Simulation summary

* amorphous InZnO_x (In/Zn = 1/5), H atom (of a hydroxyl; nearest O at 0.975 and 2.28 Å; its O has Zn at 2.04 Å (which has 4 O), Zn at 2.13 Å (4 O), Zn at 2.17 Å (5 O)) at interstitial H (charge +1; as a hydroxyl; nearest metals Zn at 2.4 Å, Zn at 2.4 Å, Zn at 2.5 Å, Zn at 2.8 Å and Zn at 2.8 Å): DFT (r2SCAN) (remark: such values missed their lab check, which had only other elements; a learned potential made the glass) quadrupole coupling C_Q of ²H 0.273 MHz, field-gradient asymmetry η 0.02
* amorphous indium gallium zinc oxide with an atomic ratio of In:Ga:Zn = 5:1:6, H atom (of a hydroxyl; nearest O at 0.991 and 1.85 Å; its O has In at 2.12 Å (which has 5 O), In at 2.14 Å (5 O), In at 2.63 Å (6 O)) at interstitial H (charge +1; as a hydroxyl; nearest metals Ga at 2.6 Å, In at 2.7 Å, In at 2.8 Å, In at 2.9 Å and Zn at 3.3 Å): HSE06 on r²SCAN geometries (remark: such values missed their lab check, which had only other elements; a learned potential made the glass) quadrupole coupling C_Q of ²H 0.221 MHz, field-gradient asymmetry η 0.04
* amorphous In-Ga-Zn oxide (In:Ga:Zn = 10:1:1), H atom (neighbours Ga at 1.79 Å (which has 4 O), Zn at 2.03 Å (4 O), In at 2.20 Å (5 O); nearest O at 2.51 and 2.55 Å) at an O vacancy holding one H (charge +1; as H on metal; the missing O was bonded to 1 In, 1 Ga and 1 Zn; nearest metals Ga at 1.8 Å, Zn at 2.0 Å, In at 2.2 Å, In at 3.3 Å and In at 3.7 Å): DFT (r2SCAN) (remark: such values missed their lab check, which had only other elements; a learned potential made the glass; the structure isn't a minimum in HSE06) quadrupole coupling C_Q of ²H 0.040 MHz, field-gradient asymmetry η 0.56
* amorphous InZnO_x (In/Zn = 2/1), H atom (of a hydroxyl; nearest O at 0.969 and 2.12 Å; its O has Zn at 2.05 Å (which has 5 O), In at 2.20 Å (6 O)) at interstitial H (charge +1; as a hydroxyl; nearest metals Zn at 2.4 Å, In at 2.6 Å, In at 2.8 Å, In at 2.8 Å and In at 3.4 Å): DFT (r2SCAN) (remark: such values missed their lab check, which had only other elements; a learned potential made the glass; includes a lasting rearrangement of the glass) quadrupole coupling C_Q of ²H 0.293 MHz, field-gradient asymmetry η 0.02